{"compound": "diamond cubic silicon", "system": "C_i defect, charge 0, C2v symmetry, local vibrational mode: the highest of 2", "method": "r2SCAN meta-GGA", "harmonic frequency ω [1/cm]": 946, "harmonic vibrational frequency (64-site supercell, single k-point) [1/cm]": 964, "harmonic vibrational wavenumber after ¹²C → ¹³C isotopic substitution of the defect's C [1/cm]": 915}
{"compound": "Q³ α-cristobalite SiO2(101) surface (4.9 SiOH nm⁻²)", "system": "band of the bend of OH bonded to Si (the 2nd highest in wavenumber of 3 such; one mode per cell) at the reacting site after the step O-H* + Si(nPr)(OMe)3 → O-Si(nPr)(OMe)2* + MeOH, cell area 1.6 nm²", "method": "DFT (PBEsol)", "remark": "such values missed their lab check in r2SCAN+rVV10; the product may have lower forms", "harmonic frequency ω [1/cm]": 1025}